First-principles data

Calculations on an adsorbed Mo monomer on Ru(0001) with a complete H adlayer occupying the threefold fcc sites with r²SCAN+rVV10 (remark: the adatom is metastable, as it's lower once it enters or rearranges the surface) yield a shortest interatomic distance to H at the equilibrium adsorption site (lowest in energy) of 1.85 Å, a vertical distance above the outermost atom of the clean surface, at the minimum-energy site of 0.77 Å, a q_Bader at the most stable adsorption site of 0.75 e and a magnitude of the adatom's Hirshfeld magnetic moment (spin only) at the lowest-energy site of 0.00 Bohr magnetons.